First-principles data

When CrAs2 (Pnnm) (++−− spin pattern) is calculated with r2SCAN, the max. atomic spin moment ms is 1.922 μ_B and the E − E(FM start) is 45.10 meV per Cr atom. We ran PBEsol on CrCoCu2O4 (P-3m1) (120° spin-spiral state) and found that its max. atomic spin moment ms is 2.774 μ_B and its E − E(FM start) is -0.514 meV per Cr atom. When gamma-MnS (AFM ↑↓↑↓) is calculated with rev-vdW-DF2, the max. atomic spin moment ms is 4.135 μ_B and the energy relative to the solution from a ferromagnetic initial guess is -209.1 meV per Mn atom. As measured, MnS (wurtzite, P63mc) has an ordered moment of 5 μB (for Mn). We ran HSE06 on an isolated sheet of AmOBr (biaxially strained in plane by +0.75%) and found that its max. atomic spin moment ms is 5.366 μ_B.